First-principles data

| compound | space group | method | remark | highest zone-center phonon frequency [cm-1] |
|---|---|---|---|---|
| Ti2Zn | P-62m | optPBE-vdW | without LO-TO splitting | 305 |
| Cd2Zn3Se4Te | R3m | SevenNet-0 (machine-learned potential) | without LO-TO splitting | 206 |